With r2SCAN+rVV10 with HSE06 band edges, we obtain for the Tl(10-10)/1L-GaSe junction (remark: this method failed a lab check: a barrier's change between two contacts, against spectra) an n-type Schottky barrier height of 0.519 eV and a p-type Schottky barrier height of 2.469 eV.

Calculations on Au on Si(111) with r²SCAN yield an interfacial energy of 0.47 J/m2.

With r2SCAN+rVV10 with HSE06 band edges, we obtain for I-4 Cu2ZnSnSe4(001) with a P4_2/nmc HfO2(001) overlayer a VBO (film relative to the substrate) of -3.81 eV and a CBO (film relative to the substrate) of 1.73 eV.

Calculations on Pmc2_1 AlInN2(010) [wurtzite (10-10)] contacted by Pnma IrSi(101) with r2SCAN+rVV10 with HSE06 band edges (remark: this method failed a lab check: a barrier's change between two metals on one substrate) yield an n-type Schottky barrier height of 0.22 eV and a p-type Schottky barrier height of 2.29 eV.

With r2SCAN+rVV10, we obtain for the Fm-3m ZrO2(110)/Im-3m W(110) interface (remark: this method missed its lab check) an out-of-plane high-frequency dielectric constant of the film of 5.33.

With HSE06, we obtain for substitutional Sn on the Ge site at the GeO2/Ge(001) interface (1.55 × 10¹⁴ atoms per square centimeter) (remark: energies inside the oxide are probably several eV too high; an idealized interface; this method failed its lab check) an E(Ge site, interior of Ge) − E(main interface site) of 0.07 eV, an energy for Ge-site substitution in the third atomic layer of Ge with respect to the main interfacial site of 0.00 eV, a solute energy relative to the main interface site (Ge site, second atomic layer on the Ge side) of 0.12 eV and an E(Ge site, bulk GeO2) − E(main interface site) of 0.76 eV.

With r2SCAN+rVV10, we obtain for Fm-3m NiSi2(110) on C2/c Cu6Sn5(001) a work of interfacial separation of 1.85 J/m2, a shortest film–substrate distance of 2.33 angstrom and a work function difference (film minus the substrate) of 0.16 eV.

Calculations on V3Si on Si(001) with r²SCAN yield an interfacial energy of 1.24 J/m2.

With r2SCAN+rVV10 with HSE06 band edges, we obtain for Cmcm ScSi(001) on R-3m MgAl2Se4(0001) (remark: this method failed a lab check: a barrier's change between two metals on one substrate) an n-type Schottky barrier height of -0.08 eV and a p-type Schottky barrier height of 2.04 eV.

Calculations on FeSn deposited on ZnO(0001) with r2SCAN with HSE06 band edges (remark: this method failed its lab check) yield an n-type Schottky barrier height of -0.45 eV and a p-type Schottky barrier height of 2.95 eV.

With r2SCAN with HSE06 band edges, we obtain for TiZn2 on AlGaN2(0001) (remark: this method failed its lab check) an n-type Schottky barrier height of 1.01 eV and a p-type Schottky barrier height of 3.17 eV.

With HSE06 with r2SCAN's spin-orbit shift, we obtain for MoSTe/WTeSe bilayer a calculated band gap of the bottom layer of 1.493 eV and a calculated band gap of the top layer of 1.490 eV.

Calculations on the crystalline W3Ir–a-HfSiO4 interface, with 7 O/nm² at the interface with r²SCAN (remark: a learned potential made the glass; this method failed its lab check) yield an eWF of 5.432 eV.

Calculations on the R-3m Ba2PCl(10-14)/F-43m CdTe(100) interface with r2SCAN+rVV10 yield a work of interfacial separation of 0.83 J/m2, a shortest film–substrate distance of 2.55 angstrom and an interfacial dipole of -2.06 eV.

Calculations on the Pm-3m Ba3SnO(110)/Fddd Sc2Se3(001) interface with r2SCAN+rVV10 (remark: this method failed a lab check: work of separation) yield a work of interfacial separation of 1.14 J/m2.

With r²SCAN, we obtain for Ni3Si deposited on GaSb(110) an interfacial energy of 0.97 J/m2.

Calculations on the I4/mcm CoSn2(110)/Fdd2 PtF4(010) interface with r2SCAN+rVV10 (remark: this method failed a lab check: work of separation) yield a work of interfacial separation of 3.06 J/m2.

Calculations on a-B0.9Ga0.1O1.5/4H-SiC with r²SCAN (remark: a learned potential made the glass) yield a density of the insulating layer of 1.843 g/cm^3 and a relative permittivity of the insulating film at optical frequencies of 2.046.

Calculations on Pmc21 ScAlN2(100) [wurtzite (11-20)] on F-43m CdTe(110) with r2SCAN+rVV10 yield a work of interfacial separation of 0.73 J/m2, a shortest film–substrate distance of 2.18 angstrom and an interfacial dipole of -1.76 eV.

With r2SCAN+rVV10, we obtain for the Pnma ZrPtGe(100)/P-4m2 AlInP2(001) [zincblende (100)] interface a shortest film–substrate distance of 2.35 angstrom and an interfacial dipole of -0.51 eV.

Calculations on Fm-3m CrN(100) contacted by Fm-3m VN(100) with r2SCAN+rVV10 with HSE06 band edges (remark: this method failed a lab check: a barrier's change between two metals on one substrate) yield an n-type Schottky barrier height of 0.38 eV and a p-type Schottky barrier height of 1.24 eV.

With r2SCAN+rVV10 with HSE06 band edges, we obtain for Cmc21 Si2N2O(110) on Pm-3m SrMnO3(111) a VBO (film relative to the substrate) of 0.27 eV and a CBO (film relative to the substrate) of 4.97 eV.

Calculations on Ni2B deposited on O-terminated diamond(111) with r²SCAN yield an interfacial energy of -3.65 J/m2.

With r2SCAN+rVV10, we obtain for I-42d CuInSe2(101) with an I-42d ZnGeAs2(101) overlayer, lattice match 2 (remark: this method missed its lab check) a VBO (film relative to the substrate) of 0.11 eV and a CBO (film relative to the substrate) of 0.69 eV.